First-principles data

Task: estimate the r2SCAN result for Mg4Cu5Zn (P4/mmm).
Answer: mean Bader atomic volume of magnesium 5.8 Å3, mean Bader atomic volume of copper 21.9 Å3 and mean Bader atomic volume of zinc 13.4 Å3

Q: What does r2SCAN give for hexagonal As2MoSc6 (#189)?
A: The mean Bader atomic volume of scandium is 13.1 Å3, the mean Bader atomic volume of molybdenum is 42.3 Å3 and the mean Bader atomic volume of arsenic is 32.5 Å3.

Q: What does r2SCAN give for orthorhombic MoTa3 (#65)?
A: The mean Bader atomic volume of tantalum is 17.1 Å3 and the mean Bader atomic volume of molybdenum is 18.2 Å3.

Q: What does r2SCAN give for tetragonal TaVW4 (#123)?
A: The mean Bader atomic volume of tantalum is 14.3 Å3, the mean Bader atomic volume of vanadium is 10.4 Å3 and the mean Bader atomic volume of tungsten is 17.4 Å3.

Q: What does r2SCAN give for tetragonal In2YZn2 (#139)?
A: The mean Bader atomic volume of yttrium is 18.4 Å3, the mean Bader atomic volume of zinc is 19.7 Å3 and the mean Bader atomic volume of indium is 23.9 Å3.

Task: estimate the r2SCAN result for tetragonal AlNbPdTi (#99).
Answer: mean Bader atomic volume of titanium 12.4 Å3, mean Bader atomic volume of niobium 20.3 Å3, mean Bader atomic volume of palladium 21.1 Å3 and mean Bader atomic volume of aluminum 10.4 Å3

Task: estimate the r2SCAN+rVV10 result for triclinic C6H8Cl2CuN4 (#2).
Answer: mean Bader atomic volume of copper 10.7 Å3, mean Bader atomic volume of carbon 10.5 Å3, mean Bader atomic volume of nitrogen 11.5 Å3, mean Bader atomic volume of hydrogen 5.0 Å3 and mean Bader atomic volume of chlorine 28.8 Å3

Q: What does r2SCAN give for orthorhombic GaHo4S9Sb (#41)?
A: The mean Bader atomic volume of holmium is 15.2 Å3, the mean Bader atomic volume of gallium is 11.9 Å3, the mean Bader atomic volume of antimony is 21.5 Å3 and the mean Bader atomic volume of sulfur is 25.7 Å3.

Task: estimate the r2SCAN result for monoclinic CdO6Sr2U (#14).
Answer: mean Bader atomic volume of strontium 16.9 Å3, mean Bader atomic volume of cadmium 14.3 Å3, mean Bader atomic volume of uranium 13.9 Å3 and mean Bader atomic volume of oxygen 14.7 Å3

Task: estimate the r2SCAN result for Y2AgAl (P4/mmm).
Answer: mean Bader atomic volume of yttrium 17.5 Å3, mean Bader atomic volume of silver 29.4 Å3 and mean Bader atomic volume of aluminum 30.7 Å3

Task: estimate the r2SCAN+rVV10 result for Cs2Cu2AuI6 (C2/m).
Answer: mean Bader atomic volume of cesium 39.5 Å3, mean Bader atomic volume of copper 16.7 Å3, mean Bader atomic volume of gold 26.4 Å3 and mean Bader atomic volume of iodine 45.3 Å3

Q: What does r2SCAN+rVV10 give for monoclinic C17H20O (#9)?
A: The mean Bader atomic volume of carbon is 9.5 Å3, the mean Bader atomic volume of hydrogen is 6.9 Å3 and the mean Bader atomic volume of oxygen is 12.9 Å3.

Q: What does r2SCAN give for tetragonal Pd2Te (#139)?
A: The mean Bader atomic volume of palladium is 16.5 Å3 and the mean Bader atomic volume of tellurium is 20.5 Å3.

Task: estimate the r2SCAN result for Mg2Sc3VS8 (R-3m).
Answer: mean Bader atomic volume of magnesium 6.5 Å3, mean Bader atomic volume of scandium 10.0 Å3, mean Bader atomic volume of vanadium 10.1 Å3 and mean Bader atomic volume of sulfur 30.2 Å3

Q: What does r2SCAN give for TiNb(PO4)3 (R3c)?
A: The mean Bader atomic volume of titanium is 6.7 Å3, the mean Bader atomic volume of niobium is 8.8 Å3, the mean Bader atomic volume of phosphorus is 2.8 Å3 and the mean Bader atomic volume of oxygen is 16.3 Å3.

Q: What does r2SCAN give for cubic GaHfPt2 (#225)?
A: The mean Bader atomic volume of platinum is 20.8 Å3, the mean Bader atomic volume of hafnium is 12.0 Å3 and the mean Bader atomic volume of gallium is 12.6 Å3.